| Crystal | Case | Theory | Remark | Shortest interfacial C-Ta bond, adsorbate C to substrate Ta [Å] | Shortest interfacial O-Ta bond, adsorbate O to substrate Ta [Å] | Largest C-O bond length change upon adsorption [Å] |
|---|---|---|---|---|---|---|
| CO2 adsorbed on bare θ-TaN(0001), ending in Ta | coverage 1.12 per nm², intact | r2SCAN+rVV10 | the surface is metastable, as it has a lower form; at best metastable, as a reacted form is lower in r2SCAN+rVV10 | 2.19 | 2.02 | 0.177 |